First-principles data

With r2SCAN on r2SCAN+rVV10 geometries, we obtain for a surface Al atom (bonded to 3 O, and to F of the adsorbate; 0.5 Å above the adsorbate-free surface's top heavy atom) beside reacted HF (split into F (on Al) and H (on O)) on clean α-Al2O3(0001) surface (adsorbed at an areal density of 0.73/nm²) (remark: other products may be lower) a Bader charge on Al in the ground state of 2.50 e and a Q_Bader of Al (final state, incl. core-hole charge) of 3.01 e.